We ran hybrid DFT (HSE06) on Pb replacing Mg (PbMg) in AuMgPdPt [Pmmm, No. 47] (1 in 8) and found that its substitution energy E_sub is 1.11 eV. When neutral Ge on the Si site (GeSi) (site 8 of 8) in CGeSi2 [Cm, No. 8] (48-atom cell) is calculated with BEEF-vdW, the D(E) averaged from about 0.4 eV below to about 0.4 eV above EF is 0.161 states/eV per atom.